DFT results

PBEsol run on NiCoSi4 (space group No. 123), (101) facet, 9.2-Å-thick slab finished: average nearest-neighbor distance = 2.288 Å, film thickness t from the outermost nuclear positions = 7.618 Å, shortest interatomic contact = 2.262 Å
PBE run on FeGa3 (space group P42/mnm), (001) surface, 13.1 Å film (remark: doubtful) finished: average nearest-neighbor distance = 2.407 Å, film thickness t from the outermost nuclear positions = 12.96 Å, shortest interatomic contact = 2.333 Å
PBE run on tetragonal zirconia, (100) facet, 9.0-Å-thick slab finished: average nearest-neighbor distance = 2.067 Å, film thickness t from the outermost nuclear positions = 7.394 Å, shortest interatomic contact = 2.017 Å
PBEsol run on Pd (space group Fm-3m), (111) surface, 20.1 Å film finished: average nearest-neighbor distance = 2.741 Å, film thickness t from the outermost nuclear positions = 17.91 Å, shortest interatomic contact = 2.739 Å
PBEsol run on tetragonal TlInSe2 (space group I4/mcm), (101) surface, 10.4 Å film finished: average nearest-neighbor distance = 2.692 Å, film thickness t from the outermost nuclear positions = 8.604 Å, shortest interatomic contact = 2.441 Å
PBE run on ScInN2 (space group P4/mmm), (110) surface, 4.6 Å film finished: average nearest-neighbor distance = 2.200 Å, film thickness t from the outermost nuclear positions = 2.398 Å, shortest interatomic contact = 2.101 Å
PBEsol run on AlGaCu2O4 (space group No. 58), (001) facet, 4.4-Å-thick slab finished: average nearest-neighbor distance = 1.816 Å, film thickness t from the outermost nuclear positions = 3.045 Å, shortest interatomic contact = 1.758 Å
PBEsol run on nickel, (0001) film, approximately 12 Å thick, with Co on the outermost Ni sites finished: average nearest-neighbor distance = 2.422 Å, thickness between the outermost atoms = 9.969 Å, separation between a replacement atom and the closest atom in the rest of the thin film = 2.411 Å
PBEsol run on WNbSi4 (space group No. 11), (010) facet, 6.9-Å-thick slab finished: average nearest-neighbor distance = 2.562 Å, film thickness t from the outermost nuclear positions = 4.680 Å, shortest interatomic contact = 2.492 Å
PBEsol run on Mo2W2NbTa (space group No. 38), (010) facet, 9.0-Å-thick slab finished: average nearest-neighbor distance = 2.702 Å, film thickness t from the outermost nuclear positions = 6.877 Å, shortest interatomic contact = 2.664 Å
PBEsol run on rutile (titanium dioxide), (001) facet, 7.4-Å-thick slab finished: average nearest-neighbor distance = 1.861 Å, film thickness t from the outermost nuclear positions = 5.892 Å, shortest interatomic contact = 1.796 Å
r2SCAN run on Mo4S6TeSe, sheet finished: average nearest-neighbor distance = 2.437 Å, thickness between the outermost atoms = 3.736 Å, cell parameter a = 3.246 Å, b lattice parameter = 11.19 Å, mean interatomic distance between selenium and its 3 nearest neighbouring atoms = 2.539 Å, mean interatomic distance between tellurium and its 3 nearest neighbouring atoms = 2.718 Å
PBE run on ordered Zr0.5Ti0.5Cu (space group No. 123), (110) facet, 8.9-Å-thick slab finished: average nearest-neighbor distance = 2.579 Å, film thickness t from the outermost nuclear positions = 6.951 Å, shortest interatomic contact = 2.503 Å
PBEsol run on Ba2OS (space group No. 166), (11-20) facet, 4.1-Å-thick slab finished: average nearest-neighbor distance = 2.553 Å, film thickness t from the outermost nuclear positions = 2.353 Å, shortest interatomic contact = 2.410 Å
PBE run on CoMnTi2 (space group No. 123), (110) facet, 6.3-Å-thick slab finished: average nearest-neighbor distance = 2.517 Å, film thickness t from the outermost nuclear positions = 4.281 Å, shortest interatomic contact = 2.424 Å
PBEsol run on MgZn3O4 (space group Cm), (010) surface, 4.9 Å film finished: average nearest-neighbor distance = 1.899 Å, film thickness t from the outermost nuclear positions = 3.288 Å, shortest interatomic contact = 1.860 Å
PBEsol run on distorted 1T-niobium ditelluride, (010) facet, 5.4-Å-thick slab finished: average nearest-neighbor distance = 2.677 Å, film thickness t from the outermost nuclear positions = 4.156 Å, shortest interatomic contact = 2.564 Å
PBE+D3(BJ) run on Pt2SSe2Te (space group P3m1), sheet, 3 layers finished: average nearest-neighbor distance = 2.531 Å, thickness between the outermost atoms = 26.87 Å, mean interlayer distance = 9.649 Å
PBE+D3(BJ) run on cadmium chloride (space group No. 166), sheet, 1L nanosheet finished: average nearest-neighbor distance = 2.661 Å, thickness between the outermost atoms = 2.916 Å, cell parameter a = 3.855 Å
PBEsol run on Cu4Co (space group No. 12), (100) facet, 14.6-Å-thick slab finished: average nearest-neighbor distance = 2.462 Å, film thickness t from the outermost nuclear positions = 13.66 Å, shortest interatomic contact = 2.441 Å
PBE run on HfZrN2 (space group C2/m), (010) surface, 6.5 Å film finished: average nearest-neighbor distance = 2.155 Å, film thickness t from the outermost nuclear positions = 4.672 Å, shortest interatomic contact = 2.116 Å
PBEsol run on Al2Cu3 (space group No. 12), (100) facet, 10.6-Å-thick slab finished: average nearest-neighbor distance = 2.486 Å, film thickness t from the outermost nuclear positions = 9.088 Å, shortest interatomic contact = 2.476 Å
r2SCAN run on ordered TiSi0.5Ge0.5 (space group No. 31), (100) facet, 3.7-Å-thick slab finished: average nearest-neighbor distance = 2.524 Å, film thickness t from the outermost nuclear positions = 2.368 Å, shortest interatomic contact = 2.464 Å
PBEsol run on arsenopyrite (iron arsenic sulfide), (001) facet, 10.5-Å-thick slab (remark: doubtful) finished: average nearest-neighbor distance = 2.183 Å, film thickness t from the outermost nuclear positions = 8.724 Å, shortest interatomic contact = 2.095 Å
PBE run on hexagonal GeSb2Te4 (space group R-3m), (10-11) surface, 7.5 Å film finished: average nearest-neighbor distance = 2.842 Å, shortest interatomic contact = 2.745 Å
rev-vdW-DF2 run on Sc2SeTe2 (space group No. 166), sheet, 1L nanosheet finished: average nearest-neighbor distance = 2.828 Å, thickness between the outermost atoms = 6.664 Å, cell parameter a = 3.981 Å
r2SCAN run on α-GeTe (space group R3m), (11-20) surface, 6.3 Å film finished: average nearest-neighbor distance = 2.647 Å, film thickness t from the outermost nuclear positions = 4.057 Å, shortest interatomic contact = 2.537 Å
PBEsol run on WGeSi (space group No. 8), (010) facet, 9.2-Å-thick slab finished: average nearest-neighbor distance = 2.546 Å, film thickness t from the outermost nuclear positions = 7.412 Å, shortest interatomic contact = 2.495 Å
r²SCAN+D3(BJ) run on alpha-silver(II) fluoride (space group No. 61), sheet, 2-layer finished: average nearest-neighbor distance = 2.064 Å, thickness between the outermost atoms = 4.361 Å, mean interlayer distance = 2.917 Å
PBEsol run on Ni4VZr (space group No. 12), (100) facet, 11.7-Å-thick slab finished: average nearest-neighbor distance = 2.462 Å, film thickness t from the outermost nuclear positions = 10.17 Å, shortest interatomic contact = 2.406 Å
PBE run on FeNi, (001) film, approx. thickness: 9 Å, orientation: {110} (parent cubic basis), substitution: Ru for outermost Fe finished: average nearest-neighbor distance = 2.459 Å, thickness between the outermost atoms = 7.415 Å, separation between a replacement atom and the closest atom in the rest of the thin film = 2.459 Å
PBEsol run on Pb4AuRh (space group No. 97), (100) facet, 10.4-Å-thick slab finished: average nearest-neighbor distance = 2.815 Å, film thickness t from the outermost nuclear positions = 9.210 Å, shortest interatomic contact = 2.715 Å